PBEsol+DMFT gives Co4CuPd [P-6] a calculated bandgap energy of 0.00 eV.

r²SCAN50 predicts that BeMgMn2Te4 [Cm] has a calculated bandgap energy of 4.91 eV.